DFT results

Within r²SCAN+rVV10, Br2Se2V [No. 2] is found to have an exfoliation energy of 15.4 meV/Å^2, an exfoliation energy of 60 meV atom⁻¹, a depth of the monolayer valence band maximum below the vacuum level of 5.92 eV and a single-layer electron affinity of 4.49 eV.